N2 adsorbed on Al-terminated Al3Ti(110) | RPBE//rev-vdW-DF2 (remark: the same calculation in rev-vdW-DF2 missed its lab check) | adsorption energy (negative if bound): 0.15 eV | formation energy (against NH3(g) and H2(g)): 1.76 eV
Si-Si bond scission (Si cluster model: Si(SiH3)(OH)2-SiH3, etchant: HF + H3O⁺, solvent: water), with 3 extra water molecules treated explicitly, 1 mol L⁻¹ preassembled etchant, via an associative pathway | ωB97M-V/SMD//B3LYP-D4 (remark: this method missed its lab check) | electronic energy of the reactant complex relative to the separated reactants: -39.8 kJ/mol | electronic energy of the first transition state relative to the separated reactants (Si-F forms and H transfer): 1.4 kJ/mol | electronic energy of the intermediate relative to the separated reactants (adduct): -16.1 kJ/mol | electronic energy of the second transition state relative to the separated reactants (Si-Si breaks and 2 H transfers): 15.4 kJ/mol | electronic energy of the product complex relative to the separated reactants: -170.0 kJ/mol
N vacancy near the interface of a SiO2 layer on top of Si3N4, at a depth of 3.1 Å in amorphous Si3N4 from interface 1, 3-fold coordinated by Si | HISS (remark: one site in one model; a metastable level in HSE06; the glass itself may hold the carrier; a nearby site is lower; a lower state of another sort isn't counted; the same calculation in HSE06 missed its lab check) | transition level above valence band of amorphous Si3N4 (-1/-2): 4.52 eV
BPSG oxide with atomic ratios B/Si = 3/14 and P/Si = 2/14 (simulation cell Si28B6P4O75), reaction P-O + H2 → P-H + H-O of one molecule with one P-O bond, at one 1.58 Å bond chosen for a low-energy saddle point, where the P under attack has 4 O neighbours and the leaving O has 1 P and 1 Si, its other bond lying at 122° to this one | r2SCAN+rVV10 (remark: this method missed its lab check on reaction energies; the glass is a bond-switching model; includes a settling of the glass itself) | reaction energy (from the free gas and the empty glass, negative if favourable): 0.02 eV
the aqueous oxidation of the Si-Si bond of SiH(SiH3)2-SiH3 (a cluster model of silicon) by H2O2 with F⁻, 3 further explicit waters, etchant at 1 mol/L, its parts already together, multistep oxidation | ωB97M-V/C-PCM//B3LYP-D4 (remark: this method missed its lab check) | Gibbs energy barrier at 25 °C (largest rise from the reactants or any minimum reached first): 104.9 kJ/mol | log10 of the Eyring rate per bond in s⁻¹ (25 °C, 1 mol/L of preassociated etchant): -5.6
molybdenite (molybdenum disulfide) (P6_3/mmc), point defect B_Mo | DFT-HSE06 | distance from the B atom to its nearest neighbour, S (charge 0): 1.90 Å | displacement of the B atom from the lattice site (charge 0): 0.90 Å | distance from the B atom to its nearest neighbour, S (charge -1): 1.89 Å | displacement of the B atom from the lattice site (charge -1): 0.89 Å | distance from the B atom to its nearest neighbour, S (charge -2): 1.89 Å | displacement of the B atom from the lattice site (charge -2): 0.84 Å
surface decomposition of SiI2N(CH3)2* to SiIN(CH3)2* + I* on the Si termination of tetragonal-phase MoSi2(112) | harmonic transition-state theory on optB88-vdW//rev-vdW-DF2 (remark: the same calculation in rev-vdW-DF2 missed its lab check on barriers; the saddle has no imaginary mode on a rigid slab) | log10 of the forward rate constant in s⁻¹ (200 °C): 12.0 | log10 of the forward rate constant in s⁻¹ (300 °C): 12.1 | log10 of the forward rate constant in s⁻¹ (400 °C): 12.1 | log10 of the backward rate constant in s⁻¹ (300 °C, per site at unit coverages): 9.4
bare monoclinic HfO2(001), C atom (bonded to H and 2 C; one of 3 alike) of intact adsorbed pyridine, coverage 0.95 per nm² | r2SCAN ΔSCF on r2SCAN+rVV10 geometries (remark: its lab check passed, but had no case like this; the surface is metastable, as it has a lower form; a bond of the surface opens) | core-level C 1s binding energy (from the vacuum level of the adsorbate-free surface, calibrated to one measured line): 291.14 eV
amorphous TiO2 with 4.1 OH per nm², reaction C5H13O3Si* + H2 → C5H14O3Si + H* at a full inhibitor layer of trimethoxy(propyl)silane (bound by Si(nPr)(OMe)3 + H* → SiC5H13O2* + CH4O; 2.0 per nm²), 1.46 nm² cell | r2SCAN+rVV10 (remark: one patch of a glass that a learned potential made) | length of the new H-Ti bond in the product: 1.72 Å
near-interfacial V_O in an amorphous Al2O3/In3GaZn2O8 bilayer, both layers amorphous, 6.7 Å into the amorphous In3GaZn2O8 from interface 2, total charge +2, reaction: H in the O vacancy + H on a nearby anion → the vacancy + H2 | DFT-HSE06 (remark: one path at one site in one model; an end point may not be fully relaxed; the end differs between HSE06 and r2SCAN; not checked against measurements) | reverse barrier: 0.52 eV | reaction energy (final less initial state): -0.14 eV
polar orthorhombic (Pca21) HfO2 with Y on 3.12% of the cation sites and Nb on 3.12% of the cation sites, zero external stress, one Hf30YNbO64 SQS supercell, one domain, index 1 for the long axis and 3 for the polar axis, pointing along P relative to fluorite | DFT (LDA) (remark: not checked against measurements) | elastic constant C11: 422 GPa | elastic constant C22: 413 GPa | elastic constant C33: 395 GPa | elastic constant C23: 139 GPa | elastic constant C13: 133 GPa | elastic constant C12: 170 GPa
HfNCl3 on the Hf/N-terminated (100) surface of HfN | RPBE//rev-vdW-DF2 (remark: the same calculation in rev-vdW-DF2 missed its lab check) | formation energy (against Hf(s), HCl(g), NH3(g) and H2(g)): -6.74 eV
reduced-density amorphous InGaZnO4 (ρ = 5.24 g cm⁻³), Ga atom (neighbours O at 1.79, 1.81, 1.85 and 1.86 Å; nearest metal In at 2.88 Å), defect-free quenched configuration #6 | DFT-r2SCAN (remark: not checked against measurements; a learned potential made the glass) | initial-state Ga 1s binding-energy shift (relative to its element's mean in the defect-free film): -0.36 eV
clean Pt(111) surface, reaction Hf(NMe2)4 → C8H23HfN4* + H* (by C-H scission; Hf(NMe2)4 = tetrakis(dimethylamido)hafnium) at a full inhibitor layer of acetylacetone (enol) (bound by Hacac → C5H7O2* + ½ H2; 2.4 per nm²), 1.67 nm² surface unit cell | optB88-vdW//r2SCAN+rVV10 (remark: not checked against measurements) | transition-state energy (relative to the separated reactants): -0.46 eV | activation barrier (from the adsorbed state): 0.56 eV | shift of the transition-state energy by the inhibitor (inhibited less uninhibited surface, each at its best site): 2.45 eV | reaction energy (from the separated reactants to the adsorbed products): -1.12 eV
Si0.5Ge0.5(100)-(2×1), with one H on each dimer atom, reaction Ge-H* + Hf(NMe2)4 → Ge-Hf(NMe2)3* + HNMe2 (Hf(NMe2)4 = tetrakis(dimethylamido)hafnium), 1.22 nm² cell, gas at 10 Pa | transition-state theory on r2SCAN+rVV10 (remark: not checked against measurements; one random arrangement of the alloy) | Arrhenius activation energy of desorption of the gaseous product (250 °C): 0.62 eV | log10 of the prefactor of desorption of the gaseous product in s⁻¹ (250 °C): 18.1 | log10 of the rate constant of desorption of the gaseous product in s⁻¹ (250 °C): 12.1
beta-silicon nitride (P6_3/m), point defect Pt_Si | G0W0 from r2SCAN + r2SCAN relaxation energies (remark: spin-orbit coupling matters here, and is left out; less sure for a partly filled d or f shell; an unsure finite-size correction; the host's gap may be too narrow; not converged with the cell's size; not checked against measurements) | transition level above valence band (-3/-4): 4.64 eV